First-principles data

compound; symmetry; case; method; remark; result
am-Ga2O3; -; O atom (bonded to 3 Ga at 1.82 to 1.91 Å) (the lower in coupling of 2 such), defect-free, melt-quenched sample 2; DFT-r2SCAN; "such values missed their lab check; a learned potential made the glass"; "quadrupole coupling C_Q of ¹⁷O 4.89 MHz; field-gradient asymmetry η 0.76"
wurtzite AlN; P63mc; As on Al's site, neutral, 1e20 defects/cm³; PBEsol (partly with r2SCAN force constants) + T-matrix and Boltzmann transport; the same calculation in r2SCAN missed its lab check; "lattice thermal conductivity at 300 K (perpendicular to c) 107 W/(m K); lattice thermal conductivity at 300 K (along c) 103 W/(m K)"
(100) surface of β-ZrF4; -; reaction Zr* + 4 F* + 2 pyridine(g) → Zr vacancy + ZrF4(py)2(g) (py = pyridine) at a top Zr atom (originally bonded to 6 F), 1.54 nm² surface cell; RPBE//r2SCAN+rVV10; not checked against measurements; overall reaction energy per atom removed -0.43 eV
antipolar orthorhombic (Pbca) HfO2 with Lu on 3.12% of the cation sites and Nb on 3.12% of the cation sites; -; stress-free, one quasi-random Hf30LuNbO64 cell; r2SCAN+rVV10; -; volume per cation site 32.91 Å³
gaseous TaCl4(NSi2H6); -; name: tetrachloro(disilylamido)tantalum; ωB97M-V//ωB97X-D3(BJ); -; "N 2p share of the orbital emptied by vertical ionization 53 %; Cl 3p share of the orbital emptied by vertical ionization 21 %; H 1s share of the orbital emptied by vertical ionization 18 %; root-mean-square radius of the orbital emptied by vertical ionization 2.2 Å"
rock-salt MgO with 3 Be for Mg in 16 formula units; -; one quasi-random cell, stress-free, space group P1, pseudocubic axes a ≤ b ≤ c; r2SCAN+rVV10; not checked against measurements; "lattice constant a 4.147 Å; lattice constant b 4.166 Å; lattice constant c 4.172 Å; volume per formula unit 18.01 Å³; largest deviation of a cell angle from 90° 0.4 degrees"
(Zn, Ta)-codoped w-AlN with Zn on 33.3% and Ta on 16.7% of cation sites; -; no applied stress, one SQS realization with cell contents Al24Zn16Ta8N48, uniformly poled (one domain); DFT (LDA); "not checked against measurements; linear only in small strains"; "piezoelectric constant e33 2.52 C/m²; piezoelectric constant e31 -0.46 C/m²; piezoelectric constant e15 -0.26 C/m²; piezoelectric constant e31,f of a clamped film -1.92 C/m²"
bare Ru(0001) versus amorphous Si2N2O with 1.7 NH2, 3.4 OH and 3.4 NH per nm²; -; initial uptake of RuO4 with no inhibitor, precursor pressure at the surface 10 Pa; transition-state theory on r2SCAN+rVV10 (no better than guessing on published processes); "this method missed its lab check on sticking probabilities; first steps on ideal surfaces, not a film's selectivity; one patch of a glass that a learned potential made; the limits are for a further step that takes 1 s or no time; the slab has a lower form; this approach missed its lab check on selectivity; uptake on Ru(0001) may be too high"; "lower limit of log10 of the uptake rate on Ru(0001) over that on Si2N2O (150 °C) 9.5; lower limit of log10 of the uptake rate on Ru(0001) over that on Si2N2O (250 °C) 8.4; lower limit of log10 of the uptake rate on Ru(0001) over that on Si2N2O (350 °C) 7.6; upper limit of log10 of the uptake rate on Ru(0001) over that on Si2N2O (150 °C) 19.5; upper limit of log10 of the uptake rate on Ru(0001) over that on Si2N2O (250 °C) 19.0; upper limit of log10 of the uptake rate on Ru(0001) over that on Si2N2O (350 °C) 18.7"
rearranged form of bare β-Si3N4(0001), after replacing 2 N by 3 O at 1.3 places per nm²; -; reaction 2 N(surface) + 3 H2O(g) → 3 O(surface) + 2 NH3(g), 1.50 nm² surface cell; rev-vdW-DF2//r2SCAN+rVV10; "not checked against measurements; a rebuilt layer, which a real surface needn't reach; its edge-sharing tetrahedra may be unusually reactive"; "mean reaction energy (from zero up to this coverage) -4.71 eV; mean reaction energy (from 0.7 per nm² up to this coverage) -5.07 eV"
the gas-phase dissociative ionization e⁻ + SiHCl2Br → SiHClBr⁺ + Cl + 2 e⁻; -; -; r2SCAN-D4//ωB97X-D3(BJ); not checked against measurements; thermochemical threshold energy at 0 K 12.38 eV
Si(100)-(2×1), with one Cl on each dimer atom; -; one impact of a neutral 15 eV Ar atom, incident along the normal, aimed at a point 0.1 Å from the middle of the widest gap between the top atoms, on a line that passes 1.90 Å from Si 1.2 Å below the top and 0.15 Å from Si 2.5 Å below the top, slab at 0 K; DFT-r2SCAN; "not checked against measurements; one trajectory, not a mean"; lasting energy change (of the relaxed slab and whatever left it, at rest, over the untouched slab and the free projectile) 5.24 eV
4H-polytype SiC, (000-1) surface with bilayer steps, remaining dangling bonds terminated by H; -; reaction SiH4(g) → SiH3* + H* (dissociative adsorption) at two neighbouring atoms of a step's edge (bare Si and bare Si), 2.62 nm² surface cell; rev-vdW-DF2//r2SCAN+rVV10; "r2SCAN+rVV10 missed its lab check on barriers; a barrierless path may exist; a spin crossing wasn't calculated; its electronic state is in doubt"; reverse barrier 2.60 eV
free-standing (010) slab of polar orthorhombic (Pca21) Hf0.5Zr0.5O2 with 6 cation layers; -; c as the polar axis, Hf layers alternating with Zr layers, each surface carrying 1 adsorbed NH3 per 27 Å²; r2SCAN+rVV10; not checked against measurements; "surface stress along the cell's 5.06 Å edge (positive if tensile) -1.97 N/m; surface stress perpendicular to the cell's 5.06 Å edge (positive if tensile) 0.80 N/m; magnitude of the shear surface stress along the cell's 5.06 Å edge 0.48 N/m"
the gas-phase reaction Lu(NMe2)3 → LuH(NMe2)2 + MeN=CH2; -; -; PBE0-D3(BJ); not checked against measurements; "reaction enthalpy at 298 K 191.6 kJ/mol; reaction entropy at 298 K and 1 bar 171 J/(mol K)"
polar orthorhombic (Pca21) HfO2 with Al on 6.25% of the cation sites and V on 6.25% of the cation sites; -; stress-free, one quasi-random Hf28Al2V2O64 cell, single domain, axis 1 the long one and 3 along the polarization as counted from fluorite; r2SCAN+rVV10; not checked against measurements; piezoelectric constant d33,f of a clamped film (along c) -4.75 pm/V
SiO2-covered Si3N4; -; "O atom (bonded to 2 Si at 1.59 to 1.63 Å with an angle of 132°; 4.3 Å from the defect's centre; 0.9 Å into the amorphous SiO2 from the interface) at an O vacancy (charge -1; spin moment 1 μB; 2.7 Å into the amorphous SiO2 from the interface) in a stack"; DFT-HSE06; one small model of the interface; intrinsic-atomic-orbital (IAO) charge of O (ground state) -0.92 e
RhAl (rhodium aluminide); Pm-3m, No. 221; V_Rh defect; DFT-r2SCAN; -; "relaxation volume (216-site supercell) -4.6 Å³; distance from the vacant site to the nearest Al atom 2.47 Å"
the aqueous cleavage of the B-O bond of B(OH)2-OSi(OH)3 (a cluster model of borosilicate glass) by HF2⁻ with NH4⁺; -; 3 further explicit waters, etchant at 1 mol/L, its parts already together, associative path; PBE0-D3(BJ)/SMD//B3LYP-D4; "this method missed its lab check; the change with temperature is unreliable"; log10 of the Eyring rate per bond in s⁻¹ (80 °C, 1 mol/L of preassociated etchant) 5.5
non-crystalline Al2O3 carrying 7.2 OH per nm² of surface; -; Ta atom (bonded to 5 Cl, and to O of the surface) of intact adsorbed TaCl5, coverage 0.90 × 10¹⁴ cm⁻²; PBEsol ΔSCF on r2SCAN+rVV10 geometries; "not checked against measurements; one small patch, and a learned potential made the glass; the surface is metastable, as it has a lower form; a bond of the surface opens; less sure for a transition metal in a compound"; core-level Ta 4f7/2 binding-energy shift (relative to Ta bonded to 5 Cl in gaseous TaCl5) -2.64 eV
fragmentation of gaseous HOCO⁺ to C(OH)⁺ and a neutral O atom; -; parent molecule: hydroxyformyl radical; ωB97M-V//ωB97X-D3(BJ); not checked against measurements; dissociation energy at 0 K 6.51 eV
entrance-channel complex of the gas-phase NiCl2 + H2O → NiH(OH)Cl2 oxidative addition; -; S = 1; PW6B95-D3(BJ)//ωB97X-D3(BJ); not checked against measurements; enthalpy at 298 K relative to the separated reactants -75.6 kJ/mol
H3PO4 attack on cluster-modeled low-k organosilicate (Si(CH3)2(OH)-OH) in water with Si-O bond rupture; -; direct reaction in 1 M etchant without forming an adduct, 3 extra explicit solvent waters; ωB97M-V/C-PCM//B3LYP-D4; this method missed its lab check; "Gibbs energy barrier at 25 °C (largest rise from the reactants or any minimum reached first) 92.9 kJ/mol; log10 of the Eyring rate per bond in s⁻¹ (25 °C, 1 mol/L of etchant) -3.5"
substitutional F on the O site in amorphous In-Ga-O (In:Ga = 1:1); -; O site, original bond lengths 1.83 Å (Ga), 2.09 Å (In), 2.10 Å (In), Fermi energy at the CBM, relative to ½F2 and ½O2; DFT-HSE06; "a learned potential made the glass; not checked against measurements; one site in one model"; formation energy (charge +1) -0.55 eV
LuPt; Pnma, No. 62; r2SCAN-optimized geometry with lattice parameters b < c < a; DFT-r2SCAN; -; "ballistic conductance per area (across the (001) plane) 0.400 ×10¹⁵ S/m²; ballistic conductance per area (across the (100) plane) 0.504 ×10¹⁵ S/m²; ballistic conductance per area (across the (010) plane) 0.581 ×10¹⁵ S/m²; ballistic conductance per area (across the (110) plane) 0.558 ×10¹⁵ S/m²; ballistic conductance per area (across the (101) plane) 0.433 ×10¹⁵ S/m²; ballistic conductance per area (across the (011) plane) 0.500 ×10¹⁵ S/m²"